| crystal | functional | remark | thermochemical reaction threshold ΔE(0 K) [eV] |
|---|---|---|---|
| gas-phase dissociative electron attachment e⁻ + SiH(NsBu2) → SiH⁻ + NsBu2 | PBE0-D3(BJ)//ωB97X-D3(BJ) | not checked against measurements | 2.51 |